Computed values

| compound | symmetry | method | remark | threshold energy for direct absorption of 1 per micrometer [eV] | calculated absorption onset energy minus bandgap [eV] | threshold energy for direct absorption of 10 per micrometer [eV] | α at 589 nm (direct transitions only) [per μm] | photovoltaic efficiency limit of a 0.5 μm film from direct optical transitions [%] |
|---|---|---|---|---|---|---|---|---|
| orthorhombic LiBaLuO3 | Cmcm | r2SCAN shifted to the HSE06 gap | - | 4.80 | 0.41 | 6.54 | 0.00 | 0.0 |
| trigonal GdHBrCl | P-3m1 | r2SCAN+rVV10 shifted to the HSE06 gap | - | 4.98 | 0.09 | 5.58 | 0.00 | 0.0 |
| monoclinic Na3Tl3CrBr8 | C2/m | r2SCAN+U+rVV10 shifted to the HSE06 gap | - | 2.91 | 0.10 | 5.56 | 0.00 | 2.3 |
| monoclinic Cs3Ho2TmSe6 | C2/m | r2SCAN+rVV10 shifted to the HSE06 gap | 4f levels left out | 3.37 | 0.80 | 3.46 | 0.00 | 1.4 |
| triclinic C17H13N3O2S | P-1 | r2SCAN+rVV10 shifted to the HSE06 gap | - | 3.44 | 0.16 | 4.58 | 0.00 | 1.3 |
| monoclinic Ca2MnTa2O8 | C2/c | r2SCAN+U shifted to the HSE06 gap | - | 4.53 | 0.11 | 4.73 | 0.00 | 0.0 |
| rhombohedral CsCeIn2Br6 | R3 | r2SCAN+U shifted to the HSE06 gap | - | 3.94 | 0.29 | 5.21 | 0.00 | 0.1 |
| monoclinic NiCoP2O7 | C2 | r2SCAN+U shifted to the HSE06 gap | - | 5.14 | 0.24 | 6.14 | 0.00 | 0.0 |
| monoclinic AgInW2O8 | P2/c | r2SCAN shifted to the HSE06 gap | - | 3.62 | 0.09 | 3.69 | 0.00 | 0.8 |
| C10H10N4 | P-1 | r2SCAN+rVV10 shifted to the HSE06 gap | - | 3.49 | 0.08 | 3.74 | 0.00 | 1.3 |
| trigonal NaTl3W2O8 | P-3m1 | r2SCAN shifted to the HSE06 gap | - | 4.83 | 0.37 | 4.99 | 0.00 | 0.0 |
| C12H12N2O2 | P21/c | r2SCAN+rVV10 shifted to the HSE06 gap | - | 4.84 | 0.12 | 5.11 | 0.00 | 0.0 |
| Ba3Yb2O5Te | P4/mmm | r2SCAN shifted to the HSE06 gap | - | 3.01 | 0.00 | 3.01 | 0.00 | 4.5 |
| RbBe2F5 | C2 | r2SCAN shifted to the HSE06 gap | - | 9.72 | 0.12 | 10.88 | 0.00 | 0.0 |
| orthorhombic Ca2Nb2O7 | Cmc21 | r2SCAN shifted to the HSE06 gap | - | 4.81 | 0.34 | 5.25 | 0.00 | 0.0 |
| hexagonal FrAcO2 | P63/mmc | r2SCAN shifted to the HSE06 gap | - | 4.25 | 0.55 | 4.84 | 0.00 | 0.0 |
| hexagonal Nd3NiGaS7 | P63 | r2SCAN shifted to the HSE06 gap | 4f levels left out | 3.01 | 0.11 | 3.11 | 0.00 | 4.3 |
| orthorhombic Cs3IF2 | Immm | r2SCAN+rVV10 shifted to the HSE06 gap | - | 5.39 | 0.11 | 5.97 | 0.00 | 0.0 |
| C18H30CoN8O10 | P-1 | r2SCAN+rVV10 shifted to the HSE06 gap | - | 4.33 | 0.76 | 4.46 | 0.00 | 0.2 |
| monoclinic C10H12CoN6O6 | C2/c | r2SCAN+rVV10 shifted to the HSE06 gap | - | 3.15 | 0.04 | 3.16 | 0.00 | 2.9 |
| monoclinic K2CaCu2Br6 | C2/m | r2SCAN+rVV10 shifted to the HSE06 gap | - | 3.93 | 0.27 | 4.43 | 0.00 | 0.1 |
| monoclinic C14H15N3OS | P21 | r2SCAN+rVV10 shifted to the HSE06 gap | - | 3.72 | 0.03 | 4.29 | 0.00 | 0.5 |
| orthorhombic NaCd2AlF8 | Cmmm | r2SCAN shifted to the HSE06 gap | - | 6.92 | 0.52 | 7.64 | 0.00 | 0.0 |
| orthorhombic Sr2WO5 | Pnma | r2SCAN shifted to the HSE06 gap | - | 4.43 | 0.07 | 4.92 | 0.00 | 0.0 |